DFT (r2SCAN) run on (001)-oriented TiSi2-type titanium digermanide surface, TiGe2 termination above TiGe2 finished: outward displacement of the outermost Ti atoms relative to the slab centre = -0.05 Å, outward displacement of the outermost Ge atoms relative to the slab centre = 0.14 Å